Calculated properties

Formula & Symmetry & System & Functional & Remark & Result \\
\hline
SiH$_{3}$SiH/TiSi(210) (Si termination, lattice parameters b < c < a) & - & - & r2SCAN+rVV10//rev-vdW-DF2 & the same calculation in rev-vdW-DF2 missed its lab check & formation energy (against SiH4(g) and H2(g)) -1.24 eV \\
wurtzite AlN & P63mc & Si on Al's site, charge +1, atom: Al with 4 N at 1.87 to 1.95 Å, 3.1 Å from the defect & PBEsol ΔSCF on r2SCAN geometries & such values missed their lab check, which had only other elements & core-level Al 2p binding-energy shift (relative to the perfect crystal) 0.62 eV \\
amorphous phase of In-Ga-Zn-O with 3:2:1 cation stoichiometry & - & O atom (bonded to 2 In and 1 Ga; 2.96 Å from the defect) at an O vacancy (charge 0; the missing O was bonded to 2 In, 1 Ga and 1 Zn; nearest metals Zn at 1.7 Å, Ga at 1.7 Å, In at 2.6 Å, In at 3.0 Å and In at 3.7 Å) & LAK on r2SCAN geometries & such values missed their lab check; a learned potential made the glass & quadrupole coupling C_Q of ¹⁷O 4.44 MHz \\
Si-I & - & C–N complex ($\mathrm{C_{Si}}$–$\mathrm{N_{Si}}$), lowest formation energy configuration for each q & DD-r2SCAN & - & relaxation volume (charge -1, Fermi level at the valence band top) -37.7 Å³; relaxation volume (charge -1, Fermi level at the conduction band bottom) -34.9 Å³; slope of the formation energy with tensile biaxial strain in the (001) plane (charge -1, Fermi level at the valence band top) 294 meV/%; slope of the formation energy with tensile strain under uniaxial stress along [110] (charge -1, Fermi level at the valence band top, minimum over orientations) 34 meV/%; slope of the formation energy with tensile strain under uniaxial stress along [110] (charge -1, Fermi level at the valence band top, maximum over orientations) 242 meV/% \\
Ru(0001), with a full layer of H in fcc hollows versus amorphous HfO2 with 6.7 OH per nm² & - & initial uptake of MoO2Cl2 after the inhibitor (dimethylamino)trimethylsilane (100 Pa; a layer with a one-molecule gap in each cell wherever it stays), precursor at 10 Pa & transition-state theory on r2SCAN+rVV10 (no better than guessing on published processes) & this method missed its lab check on sticking probabilities; first steps on ideal surfaces, not a film's selectivity; one patch of a glass that a learned potential made; the limits are for a further step that takes 1 s or no time; this approach missed its lab check on selectivity & lower limit of log10 of the uptake rate on H-covered Ru over that on HfO2 (250 °C) -14.4; upper limit of log10 of the uptake rate on H-covered Ru over that on HfO2 (250 °C) -9.6 \\
bare Mo(110) & - & tricarbonyl(cycloheptatriene)molybdenum adsorbed on a full inhibitor layer of aniline (bound by aniline → C6H6N* + ½ H2; 2.6 per nm²), 1.54 nm² cell & r2SCAN+rVV10 & - & shortest distance from the molecule's O to an inhibitor's H 2.37 Å; height of the precursor's Mo above the undisturbed layer's top heavy atom 3.9 Å; net Bader charge of the adsorbed molecule -0.07 e \\
monoclinic ZnGaInO$_{4}$ & P2/m & Sn–vacancy complex ($\mathrm{Sn_{In}}$–$\mathrm{V_{In}}$), Ga and Zn arranged in rows, -1 charge state, total spin 1/2, on two In sites, one bonded to 6 O at 2.19 Å on average, the other to 6 O at 2.19 Å on average, near-C1 symmetry & hybrid DFT (HSE06) & - & net spin on all the Ga atoms 0.00 electrons; net spin on all the In atoms -0.01 electrons; net spin on all the O atoms 1.00 electrons; net spin on all the Sn atoms 0.00 electrons; net spin on all the Zn atoms 0.01 electrons \\
amorphous phase of In-Ga-Zn-O with 1:4:1 cation stoichiometry & - & O atom (neighbours Ga at 1.91 Å (which has 4 O), Ga at 2.16 Å (5 O), In at 2.21 Å (5 O), In at 2.23 Å (6 O); 3.27 Å from the defect) at an O vacancy (charge +1; the missing O was bonded to 1 In, 2 Ga and 1 Zn; nearest metals In at 2.1 Å, Ga at 2.4 Å, Zn at 2.6 Å, Ga at 2.8 Å and Zn at 3.2 Å) & HSE06 on r2SCAN geometries & a learned potential made the glass; this form is never the stable one in HSE06 & net s spin on the atom (in its PAW sphere) 0.011 electrons; net p spin on the atom (in its PAW sphere) 0.100 electrons \\